{"compound": "In3BP3Sb", "space_group": "P3m1", "method": "PET-OMat-S (machine-learned potential)", "c11 [GPa]": 53.63, "c12 [GPa]": 54.22, "c13 [GPa]": 42.91, "c33 [GPa]": 135.0, "c44 [GPa]": 23.20}
{"compound": "TaTi3HfN5", "space_group": "R3m", "method": "GGA-PBE", "theoretical density [g/cm³]": 9.252, "mean nearest-neighbor separation [angstrom]": 2.161, "a-axis length [angstrom]": 3.078, "c-axis lattice parameter [angstrom]": 37.60, "average nearest-neighbor distance at the 6-coordinate Ta site [angstrom]": 2.191}
{"compound": "ZnNS3", "space_group": "C2/m", "method": "DFT-LDA", "remark": "doubtful", "density of states within about 0.2 eV of the Fermi energy [states/eV per atom]": 0.161}
{"compound": "TiCrN2", "space_group": "P4/mmm", "system": "on the lattice of CrZrN2", "method": "PET-OMat-S (machine-learned potential)", "c44 [GPa]": 96.27, "Poisson's ratio (Voigt–Reuss–Hill average)": 0.264, "vL (polycrystal) [km/s]": 6.827, "vt (polycrystal) [km/s]": 3.864, "ΘD (elastic) [K]": 576.9}
{"compound": "omega-phase Ti", "method": "GGA-PBE", "lowest zone-center optical phonon frequency (negative if imaginary) [cm^-1]": 135.8}
{"compound": "MgSiO3", "space_group": "R3c", "system": "+2.4% biaxial strain in the (0001) plane, other dimensions held", "method": "r²SCAN", "hole conductivity effective mass (directional harmonic mean) [mₑ]": 1.862}
{"compound": "Ag4Co", "space_group": "P-1", "method": "DFT-LDA", "cell volume per atom [Å3/atom]": 15.0}
{"compound": "AlGa3P3As", "space_group": "Cm", "system": "+0.8% biaxial strain in the (001) plane", "method": "GGA-PBE", "distance from Al to its farthest first-shell neighbor [angstrom]": 2.467, "out-of-plane strain normal to (001) [%]": -0.701}